PBE0-D3(BJ)//ωB97X-D3(BJ) run on gas-phase dissociation TiF4(NHMe2) → TiF4 + HNMe2 (remark: not checked against measurements) finished: D_0 = 0.91 eV
r2SCAN-D4//ωB97X-D3(BJ) run on gas-phase dissociation GaMe(O2CH) → Ga(O2CH) + CH3 (remark: not checked against measurements) finished: D_0 = 1.09 eV
B2GP-PLYP-D3(BJ)//ωB97X-D3(BJ) run on gas-phase dissociation GaMe(NHtBu) → GaMe + NHtBu (remark: not checked against measurements) finished: D_0 = 1.95 eV
CCSD(T)//ωB97X-D3(BJ) run on gas-phase dissociation SiMe3(NCO) → SiMe3 + NCO (remark: not checked against measurements) finished: D_0 = 5.39 eV
ωB97M-V//ωB97X-D3(BJ) run on gas-phase dissociation InMeF → InMe + F (remark: not checked against measurements) finished: D_0 = 3.64 eV
PBE0-D3(BJ)//ωB97X-D3(BJ) run on gas-phase dissociation Zr(vinyl)Cl3 → ZrCl3 + C2H3 (remark: not checked against measurements) finished: D_0 = 3.31 eV
B2GP-PLYP-D3(BJ)//ωB97X-D3(BJ) run on the gas-phase dissociation NbH3 → NbH2 + H (remark: not checked against measurements; a structure keeps a stray imaginary mode) finished: D_0 = 2.67 eV
CCSD(T)//ωB97X-D3(BJ) run on gas-phase dissociation allyl → C2H3 + CH2, parent molecule: allyl radical (remark: not checked against measurements) finished: D_0 = 5.25 eV